First-principles data

Within B2GP-PLYP-D3(BJ)//ωB97X-D3(BJ), the WH + Cl⁻ channel of DEA to gaseous WHCl (remark: not checked against measurements) is found to have a thermochemical threshold energy at 0 K of 0.93 eV.
Within DFT-LDA, wurtzite AlN doped with 25% Cr on the cation sites (σ = 0, single SQS configuration, Al36Cr12N48) (remark: not checked against measurements) is found to have a lattice constant a of 3.111 Å and a lattice constant c of 4.944 Å.
Within ωB97M-V/SMD//B3LYP-D4, the third transition state in the aqueous cleavage of the Si-N bond of Si(OSiH3)3-NHSiH3 (a cluster model of silicon oxynitride) by OH⁻ (3 further explicit waters, etchant at 1 mol/L, associative path; at this point: Si-N breaks and H transfer) is found to have a Si-N Wiberg bond order (bond to the leaving group) of 0.34, an intrinsic atomic orbital charge on the central Si of 1.81 e and an intrinsic atomic orbital charge on the leaving N of -0.94 e.
hydrolytic B-O cleavage of B(OH)2-OSi(OH)3 (a cluster representing borosilicate glass) by aqueous acid (H3O⁺) (no further explicit waters, etchant at 1 mol/L, associative path) was studied in r2SCAN-D4/SMD//B3LYP-D4 (remark: this method missed its lab check; in ωB97M-V/SMD it lies below a neighboring minimum, so is no barrier from that side; with so few waters the separated reactants lie too high, so the etchant seems too reactive), where its Gibbs energy of the second transition state relative to the separated reactants (B-O breaks, 25 °C) equals 50.0 kJ/mol.
the gas-phase ion-pair formation e⁻ + ZnCl(OAc) → Zn(OAc)⁺ + Cl⁻ + e⁻ was studied in r2SCAN-D4//ωB97X-D3(BJ) (remark: not checked against measurements), where its thermochemical threshold energy at 0 K equals 8.92 eV.
Within rev-vdW-DF2, atomic O on CO-precovered Rh(111) (5.7 CO/nm²) (A = 1.57 nm²) (remark: this method missed its lab check on clean surfaces) is found to have a formation energy (against H2O(g) and H2(g)) of 0.42 eV.
CH3N(CH2)NH2(a) → CH3N(CH)NH2(a) + H(a) on the Ru(0001) facet was studied in optB88-vdW//rev-vdW-DF2 (remark: not checked against measurements), where its reaction energy (each species adsorbed separately) equals -0.09 eV.
The reaction Hf-O + H2O → Hf-OH + H-O of one molecule with one Hf-O bond in a-Hf2Si2O5N2 (one representative 2.36 Å bond, attacked Hf coordinated by 6 O and 1 N, leaving O by 3 Hf at 91° and 124° to that bond) was studied in PBE0-D3(BJ) on r2SCAN+rVV10 geometries (remark: a learned potential made the glass), where its theoretical gap of the cell at Γ (before the molecule comes) equals 5.32 eV, its theoretical gap of the cell at Γ (with the molecule beside it, before it reacts) equals 5.27 eV, its theoretical gap of the cell at Γ (at the transition state) equals 5.21 eV and its theoretical gap of the cell at Γ (in the product) equals 5.23 eV.
the gas-phase ion-pair formation e⁻ + BMe2(OSiH3) → BMe2⁺ + SiH3O⁻ + e⁻ was studied in CCSD(T)//ωB97X-D3(BJ) (remark: not checked against measurements), where its thermochemical threshold energy at 0 K equals 9.29 eV.
A Fe-for-Zn substitution (FeZn) in indium gallium zinc oxide (ZnInGaO4) (R3m) (ordered model, q = +2, spin moment 4 μ_B, without phonon-carrier scattering, n_def = 1×10²⁰ cm⁻³) was studied in HSE06 (partly with r2SCAN force constants) + T-matrix and Boltzmann transport (remark: the same calculation in r2SCAN missed its lab check on dopants that give free carriers; leaves out scattering by the defect's spin or reorientation; the real, disordered material conducts heat much less well), where its mean phonon-defect scattering rate from the mass change alone (0.5 THz) equals 0.00010 ns⁻¹, its mean phonon-defect scattering rate from the mass change alone (1 THz) equals 0.0017 ns⁻¹, its mean phonon-defect scattering rate from the mass change alone (1.5 THz) equals 0.0094 ns⁻¹, its mean phonon-defect scattering rate from the mass change alone (2 THz) equals 0.037 ns⁻¹, its mean phonon-defect scattering rate from the mass change alone (3 THz) equals 0.49 ns⁻¹ and its mean phonon-defect scattering rate from the mass change alone (4 THz) equals 2.2 ns⁻¹.
Vacancy-assisted Pt migration in tungsten disilicide (WSi2) (I4/mmm) (Si sublattice, paired with V_Si, rich limits at the elemental references or the onset of spontaneous vacancy formation, other compounds not considered) was studied in PBEsol on r2SCAN geometries (remark: the same calculation in r2SCAN missed its lab check; may not be converged with the cell's size; diffusion in real samples may be far faster), where its activation energy of diffusion with equilibrium vacancies (W-rich) equals 2.30 eV and its activation energy of diffusion with equilibrium vacancies (Si-rich) equals 2.97 eV.
An Al atom (bonded to Cl) of gaseous aluminium monochloride (AlCl) (isolated, in vacuum) was studied in r2SCAN+rVV10, where its bond length Al-Cl equals 2.14 Å.
An interstitial Ru atom (Ru_i) in ordered In0.75Al0.25As (P-43m) (ordered phase of the alloy) was studied in DD-RSH-CAM, where its distance from the Ru atom to its nearest neighbour, Al (charge +2) equals 2.58 Å, its distance from the Ru atom to its nearest neighbour, Al (charge +1) equals 2.52 Å and its distance from the Ru atom to its nearest neighbour, Al (charge 0) equals 2.45 Å.
Within CCSD(T)//PBE0-D3(BJ), the gas-phase reaction WCl5(CO) → WCl5 + CO (remark: spin-orbit coupling is treated only roughly) is found to have a bond dissociation enthalpy at 298 K of 33.6 kJ/mol.
A Ge-for-Hf substitution (GeHf) in ordered Hf0.5Zr0.5O2 (Cmmm) was studied in HSE (remark: the carriers may be the host's own; a charge may not be stable; a further charge may be stable), where its highest stable charge equals 2 e.
Within optB88-vdW//rev-vdW-DF2, SiF3I adsorbed on Si-terminated IrSi(011) (axes b < a < c) (remark: the same calculation in rev-vdW-DF2 missed its lab check on binding energies) is found to have a harmonic free energy of adsorption at 10 Pa (200 °C) of 0.71 eV, a harmonic free energy of adsorption at 10 Pa (300 °C) of 0.95 eV and a harmonic free energy of adsorption at 10 Pa (400 °C) of 1.19 eV.
I⁺ fragment ion production via e⁻ + SiClBrI → SiClBr + I⁺ + 2e⁻ in the gas phase was studied in PBE0-D3(BJ)//ωB97X-D3(BJ) (remark: not checked against measurements), where its thermochemical threshold energy at 0 K equals 12.00 eV.
Within LC-ωPBE-D3(BJ)/SMD//B3LYP-D4, H2PO4⁻ attack on a Zr(OH)3-OZr(OH)3 cluster representing ZrO2 with Zr–O bond rupture in aqueous medium (3 additional explicit waters, etchant concentration 1 mol/L, via initial coordination of the entering group to the metal) (remark: this method missed its lab check; the metal has fewer neighbors than in many solids, so may react far more easily than its film; the metal may hold too few waters; ωB97M-V's barriers on metals are below measured ones; forms with a further bridge, which can be much lower, were left out) is found to have a Gibbs energy barrier at 25 °C (largest rise from the reactants or any minimum reached first) of 52.2 kJ/mol and a log10 of the Eyring rate per bond in s⁻¹ (25 °C, 1 mol/L of etchant) of 3.7.
An F atom (bonded to 2 W of the surface) of reacted SiF4 (split into F3Si (on W) and F (on W)) on pristine tungsten (110) substrate (coverage 0.88 × 10¹⁴ cm⁻²) was studied in r2SCAN on r2SCAN+rVV10 geometries (remark: other products may be lower), where its Bader charge of F (ground state) equals -0.73 e, its Bader charge of F (with the core hole, counting its charge) equals -0.07 e and its adsorbate's gain of Bader electrons with the core hole (which overstates the charge transfer) equals 0.42.
the reaction Al(CH3)(Cp)* → Al(Cp)* + CH3* on Al/Ir-terminated IrAl(110) was studied in optB88-vdW//rev-vdW-DF2 (remark: the same calculation in rev-vdW-DF2 missed its lab check), where its activation barrier from the adsorbed reactant equals 1.45 eV.
aluminum- and vanadium-doped TiO2 anatase (1 Al and 1 V in place of titanium in 16 formula units) (lowest-energy configuration found, zero stress, space group P1, axes of the ideal anatase cell with a ≤ b) was studied in r2SCAN+rVV10 (remark: not checked against measurements), where its lattice constant a equals 3.759 Å, its lattice constant b equals 3.773 Å, its lattice constant c equals 9.459 Å, its volume per formula unit equals 33.53 Å³ and its largest deviation of a cell angle from 90° equals 0.2 degrees.
titanium-doped tetragonal-phase HfO2 (P42/nmc), doping level 6.25% of cation sites (on a (111) polar-phase template at 0% epitaxial strain, in its own energetically favored orientation, one Hf30Ti2O64 quasirandom configuration) was studied in DFT-LDA (remark: not checked against measurements), where its shortest edge of the pseudocubic cell equals 5.001 Å, its middle edge of the pseudocubic cell equals 5.015 Å and its longest edge of the pseudocubic cell equals 5.127 Å.
the second intermediate in the aqueous cleavage of the Zn-O bond of Zn(OH)(H2O)2-OZn(OH)(H2O)2 (a cluster model of an oxide of In, Ga, Zn or Sn, such as IGZO or ITO) by oxalic acid (3 further explicit waters, etchant at 1 mol/L, a path on which the metal first binds the new group; at this point: with the bond whole and a new group other than water on the metal) was studied in B3LYP-D4/C-PCM, where its Zn-O distance (bond to the leaving group) equals 2.054 Å.
a three-coordinated Si dangling-bond site (all three neighbours O) near the interface of SiO2 on a Si(001) substrate, interface model 3 (3.6 Å into the amorphous SiO2 from interface 2, total charge 0, reaction: Si• + NH3 → Si-NH2 + H) was studied in HISS (remark: one path at one site in one model; the bonds that change differ from those named; the products have a lower arrangement; not checked against measurements), where its reverse barrier equals 0.57 eV.